compound & symmetry & system & functional & result \\
\hline
alpha-cristobalite-like CO2 & P41212 & neutral C interstitial, 24-atom cell & r2SCAN+D4 & computed widest gap near the Fermi level 3.698 eV; computed gap between filled and empty levels 3.698 eV \\
Mg3S2Se & P3m1 & P_S (site 2 of 2), 1 out of 8 & r²SCAN & lattice constant a 4.064 Å; lattice constant c 10.06 Å; mean distance from the doped site to its 4 nearest neighbours 2.540 Å; change in volume per atom 1.069 % \\
YScO3 & C2/m & - & MACE-MPA-0+D3(BJ) (machine-learned potential) & formation energy -3.70 eV/atom \\
cadmium telluride & - & thin (110)-oriented layer, thickness of about 9 Å, with substitution of the outermost Te by Se & GGA-PBE & ionization potential 5.49 eV \\